ZrTi2VSi4 in Pmmm, No. 47 (at 20 GPa) was studied in PBEsol, where its longest distance from Ti to its first shell of neighbours equals 2.824 Å and its change in volume equals -10.52 %.

TiVSi4 in F222 (-3.6% biaxial strain in the (100) plane) was studied in PBE, where its longest distance from Ti to its first shell of neighbours equals 2.698 Å and its strain normal to the (100) plane equals 1.369 %.

Within PBE, Zr2Ti3N5 in C2/m, No. 12 (+0.75% biaxial strain in the (001) plane) is found to have a longest distance from Ti to its first shell of neighbours of 2.248 Å and a strain normal to the (001) plane of -0.447 %.

HfTi3Si4 in P21/m, No. 11 (-1.5% uniaxial strain along [100]) was studied in r2SCAN, where its longest distance from Ti to its first shell of neighbours equals 2.818 Å and its mean transverse strain equals 0.355 %.

CaPbZrTiO6 in Pm, No. 6 (+3% biaxial strain in the (010) plane) was studied in PBEsol, where its longest distance from Ti to its first shell of neighbours equals 2.073 Å and its strain normal to the (010) plane equals -2.310 %.

Within PBEsol, HfTiO4 in Pc, No. 7 (-0.5% biaxial strain in the (010) plane) is found to have a longest distance from Ti to its first shell of neighbours of 2.166 Å and a strain normal to the (010) plane of 0.503 %.

Within PBEsol, HfTiN2 in Pmmn (+3% biaxial strain in the (001) plane) is found to have a longest distance from Ti to its first shell of neighbours of 2.251 Å and a strain normal to the (001) plane of -1.846 %.

TiGaSb in Fdd2 was studied in PBEsol, where its longest distance from Ti to its first shell of neighbours equals 3.462 Å.